Simulation summary

A neutral Te-on-Mg antisite defect (Te_Mg) in MgGa2Te4 [R-3m, rhombohedral] (28-atom cell, from the pure elements) was studied in LDA (remark: doubtful: it includes the strain energy of another functional's geometry), where its defect formation energy equals 2.6 eV.
A neutral missing C atom (V_C) in Nb2GaC [R3m, rhombohedral] (28-atom cell, from the pure elements) was studied in r2SCAN, where its defect formation energy equals 2.7 eV.
Neutral interstitial Ca (Ca_i) in Ca2BN [C2/m, monoclinic] (24-atom cell, from the pure elements) was studied in r2SCAN+D4 (remark: doubtful: it includes the strain energy of another functional's geometry), where its defect formation energy equals 3.2 eV.
A neutral missing S atom (V_S) (5-fold site) in La6YS8 [I4/mmm, tetragonal] (30-atom cell, from the pure elements) was studied in PBEsol, where its defect formation energy equals 4.8 eV.
Within PBEsol, a neutral Mg interstitial in MgSc2In [Pmmm] (32-atom cell, from the pure elements) is found to have a defect formation energy of 2.9 eV.
A neutral missing W atom (V_W) in W3Ge [Pm-3n, cubic] (32-atom cell, W-rich) was studied in HSE06 (remark: doubtful: it includes the strain energy of another functional's geometry), where its defect formation energy equals 1.3 eV.
Neutral interstitial Rh (Rh_i) in Y3IrRhPtZn3 [P3, trigonal] (27-atom cell, from the pure elements) was studied in MS1 (remark: doubtful: it includes the strain energy of another functional's geometry), where its defect formation energy equals 1.5 eV.
A neutral missing Pt atom (V_Pt) (11-fold site) in Pt5AgSi [P4/mmm, tetragonal] (28-atom cell, from the pure elements) was studied in TM (remark: doubtful: it includes the strain energy of another functional's geometry), where its defect formation energy equals 1.9 eV.
Within PBEsol, a neutral missing F atom (V_F) (site 1 of 2) in Cs5F4Cl [C2/m, monoclinic] (30-atom cell, from the pure elements) is found to have a defect formation energy of 5.8 eV.
Within AM05, a neutral missing W atom (V_W) (next to 2 Ge and 8 Si) in W3MoGeSi7 [Imm2, orthorhombic] (36-atom cell, from the pure elements) (remark: doubtful: it includes the strain energy of another functional's geometry) is found to have a defect formation energy of 3.1 eV.
A neutral Pt-on-As antisite (6-fold site) in BaPt2As2 [I4/mmm] (30-atom cell, from the pure elements) was studied in PET-OMAD-S (machine-learned potential), where its defect formation energy equals 1.3 eV.
Within HSE06, a neutral missing Fe atom (V_Fe) (13-fold site) in Fe6SiGe2 [P31m, trigonal] (27-atom cell, from the pure elements) (remark: doubtful: it includes the strain energy of another functional's geometry) is found to have a defect formation energy of 0.5 eV.
A neutral missing Ga atom (V_Ga) (site 1 of 3) in Ca2Cu3ZnGa4 [P-4m2, tetragonal] (30-atom cell, from the pure elements) was studied in PET-MAD-S 1.6 (machine-learned potential), where its defect formation energy equals 1.6 eV.
A neutral W vacancy (next to 6 Se) in TaW3Se6Te2 [P-6m2] (36-atom cell, from the pure elements) was studied in TM (remark: doubtful: it includes the strain energy of another functional's geometry), where its defect formation energy equals 4.8 eV.
A neutral missing Ti atom (V_Ti) in Zr3TiN4 [P-1, triclinic] (32-atom cell, from the pure elements) was studied in PBEsol (remark: doubtful: it relaxed to a cell whose proportions differ from the given one's by over 8%), where its defect formation energy equals 3.2 eV.
The neutral O interstitial (O_i) in La2AgSi3 [P-6m2, hexagonal] (24-atom cell, from the pure elements) was studied in vdW-DF-cx (remark: doubtful: it includes the strain energy of another functional's geometry), where its defect formation energy equals -3.8 eV.